Simulation summary

As37Sb22Te41 glass
functional: r2SCAN+rVV10
remark: a learned potential made the glass; its conductivities tend to be high
Cahill-Pohl minimum thermal conductivity at 300 K: 0.26 W m⁻¹ K⁻¹
Cahill-Pohl minimum thermal conductivity at high temperature: 0.26 W m⁻¹ K⁻¹
longitudinal sound speed cL: 2.29 km/s
transverse elastic wave velocity: 1.24 km/s

(Ta2O5)0.242(TiO2)0.41(ZrO2)0.348 glass
functional: r2SCAN+rVV10
remark: a learned potential made the glass
Cahill-Pohl minimum thermal conductivity at 300 K: 0.96 W m⁻¹ K⁻¹
Cahill-Pohl minimum thermal conductivity at high temperature: 1.1 W m⁻¹ K⁻¹
longitudinal sound speed cL: 5.04 km/s
transverse elastic wave velocity: 2.66 km/s

(HfO2)0.51(BaO)0.28(TiO2)0.21 glass
functional: r2SCAN+rVV10
remark: a learned potential made the glass
Cahill-Pohl minimum thermal conductivity at 300 K: 0.73 W m⁻¹ K⁻¹
Cahill-Pohl minimum thermal conductivity at high temperature: 0.78 W m⁻¹ K⁻¹
longitudinal sound speed cL: 4.18 km/s
transverse elastic wave velocity: 2.15 km/s

amorphous Sn62Ga26W12 oxide
functional: r2SCAN+rVV10
remark: a learned potential made the glass
Cahill-Pohl minimum thermal conductivity at 300 K: 0.93 W m⁻¹ K⁻¹
Cahill-Pohl minimum thermal conductivity at high temperature: 1.0 W m⁻¹ K⁻¹
longitudinal sound speed cL: 4.98 km/s
transverse elastic wave velocity: 2.66 km/s

amorphous Ge20S42Te38
functional: r2SCAN+rVV10
remark: a learned potential made the glass; the alloy has partly unmixed; its conductivities tend to be high
Cahill-Pohl minimum thermal conductivity at 300 K: 0.26 W m⁻¹ K⁻¹
Cahill-Pohl minimum thermal conductivity at high temperature: 0.27 W m⁻¹ K⁻¹
longitudinal sound speed cL: 2.27 km/s
transverse elastic wave velocity: 1.27 km/s

amorphous Ge50Si11Te39
functional: r2SCAN+rVV10
remark: a learned potential made the glass; its conductivities tend to be high
Cahill-Pohl minimum thermal conductivity at 300 K: 0.38 W m⁻¹ K⁻¹
Cahill-Pohl minimum thermal conductivity at high temperature: 0.39 W m⁻¹ K⁻¹
longitudinal sound speed cL: 3.08 km/s
transverse elastic wave velocity: 1.73 km/s

(HfO2)0.57(SrO)0.43 glass
functional: r2SCAN+rVV10
remark: a learned potential made the glass
Cahill-Pohl minimum thermal conductivity at 300 K: 0.76 W m⁻¹ K⁻¹
Cahill-Pohl minimum thermal conductivity at high temperature: 0.82 W m⁻¹ K⁻¹
longitudinal sound speed cL: 4.32 km/s
transverse elastic wave velocity: 2.28 km/s

Si33.33O66.67 glass (at.%)
functional: r2SCAN+rVV10
remark: a learned potential made the glass
Cahill-Pohl minimum thermal conductivity at 300 K: 1.1 W m⁻¹ K⁻¹
Cahill-Pohl minimum thermal conductivity at high temperature: 1.3 W m⁻¹ K⁻¹
longitudinal sound speed cL: 6.22 km/s
transverse elastic wave velocity: 3.72 km/s